First-principles data

InS, two-dimensional (2D) nanosheet, +0.5% biaxial strain in its plane | DFT (PBE) (remark: doubtful) | electron band mass: 0.41 m₀
ordered GaP0.875Sb0.125 in Cm, +4.5% uniaxial strain along [010], other dimensions held | DFT (PBE) (remark: doubtful: the gap is so narrow that the bands may be inverted) | electron band mass: 0.13 m₀
SiGe in R3m | optB88-vdW | electron band mass: 0.26 m₀
YNbO4 in P21/c | DFT (PBEsol) (remark: doubtful) | electron band mass: 0.66 m₀
GeSnO3 in Amm2 | DFT (PBEsol) | electron band mass: 0.36 m₀
YInN2 in Imm2 | DFT (r2SCAN) | electron band mass: 0.08 m₀
ordered MoS1.5Se0.5 in Pmm2, +2.4% biaxial strain in the (010) plane | GFN1-xTB (tight binding) (remark: doubtful: it relaxed to a cell whose proportions differ from the given one's by over 8%) | electron band mass: 0.79 m₀
AgCu2Al3O6 in C2/m, -1.5% biaxial strain in the (001) plane, other dimensions held | DFT (PBEsol) | electron band mass: 0.66 m₀
Mg5ZnSe6 in C2/m | DFT (PBEsol) | electron band mass: 0.30 m₀
W2MoTe6, two-dimensional (2D) nanosheet | GLLB-SC | electron band mass: 0.42 m₀
Ga4AlAs5 in Cm, +2% uniaxial strain along [010], other dimensions held | DFT (PBE) (remark: doubtful: the gap is so narrow that the bands may be inverted) | electron band mass: 0.02 m₀
InGa2AlO6 in Cm, -1% uniaxial strain along [001] | DFT (LDA) | electron band mass: 0.24 m₀
Cs3BrI2 in P4/mmm | DFT (LDA) | electron band mass: 0.28 m₀
CsAgO in I4/mmm, on the lattice of RbAgO | PBE+D4 | electron band mass: 0.42 m₀
Cs2PbSnBr6 in Fm-3m, -0.8% uniaxial strain along [001] | DFT (PBEsol) (remark: doubtful: the result may have an error that comes from the set-up or the analysis) | electron band mass: 0.14 m₀
galena (PbS) in Fm-3m | DFT (PBE) | electron band mass: 0.16 m₀ [experiment: electron mass 0.16 m_e (halite)]
MgTeO in R3 | PBE+D3(BJ) | electron band mass: 0.49 m₀
HfGeO4 in Pnc2 | LAK | electron band mass: 0.54 m₀
Mg2CdZnO4 in R-3m | DFT (PBE) | electron band mass: 0.26 m₀
SnWS5 in C2, +4.5% shear strain between [010] and [100] | DFT (r2SCAN) (remark: doubtful: the cells may differ in a second way, such as a distortion that only some of them made, so their differences needn't come from the stated change) | electron band mass: 0.70 m₀
In2ScAlN4 in I-42m, on the lattice of In2GaAlN4 | DFT (PBE) | electron band mass: 0.25 m₀
ScSb3Se3Te3 in Cm | PBE+D3(BJ) (remark: doubtful) | electron band mass: 0.24 m₀
tetragonal Ruddlesden-Popper Sr3Hf2O7, +1.6% biaxial strain in the (001) plane | PW91 | electron band mass: 0.51 m₀
AlBN2 in Pmm2, at 1 GPa | r2SCAN+D3(BJ) | electron band mass: 0.47 m₀